yttrium oxyselenide (space group P-3m1, no. 164); DFT (r2SCAN); isochoric specific heat at 298 K 0.370 J/(g K)
Sr3Zn2P4 (space group C2/m); DFT (r2SCAN) (remark: may be too low, without LO-TO splitting); highest phonon frequency 421 cm-1
Sc2TeO6 (space group P321); DFT (r2SCAN); refractive indices for light polarised (across c) 2.034; refractive indices for light polarised (along c) 1.977
Y5ScN6 (space group C2/m, no. 12), positive charge carriers (holes); r2SCAN+SOC (remark: The undoped crystal's own electrons and holes change the coefficient by 10 μV/K or more up to 10¹⁸ per cm³ at 600 K and up to 10¹⁹ at 900 K, and the second set's often at heavier doping and lower temperature too. Those values, of which some even have their sign reversed, hang on the gap, and on giving electrons and holes the same relaxation time. r2SCAN usually makes a gap too narrow. HSE06 gives these bands a gap of 1.05 eV); Seebeck coefficient at 600 K (doping 1e+18 per cm³) 363 μV/K; Seebeck coefficient at 600 K (doping 1e+19 per cm³) 416 μV/K; Seebeck coefficient at 600 K (doping 1e+20 per cm³) 231 μV/K; Seebeck coefficient at 600 K (doping 1e+21 per cm³) 90 μV/K
Hg2GeSiP4 (space group I-4); DFT (r2SCAN); elastic constant (C16) 0.7 GPa
IrBiP (space group P2_1/c, no. 14); DFT (r2SCAN); electronic permittivity 28.3; ionic permittivity 10.2; refractive index 5.32; birefringence 0.958; reflectance below the gap 0.467; electronic polarisability 12.8 Å³ per formula unit
barium hydride bromide (space group P4/nmm, no. 129), evaluated at temperature T = 600 K; r2SCAN+rVV10; frequency below which heat is carried in 100 nm grains (50%) 57 cm-1; frequency below which heat is carried in 100 nm grains (90%) 100 cm-1
BaFeF5 (space group P2_1/c, no. 14), evaluated at temperature T = 300 K; r2SCAN+U; lattice thermal conductivity (a) 1.2 W/(m K); lattice thermal conductivity (b) 1.1 W/(m K); lattice thermal conductivity (c) 1.2 W/(m K)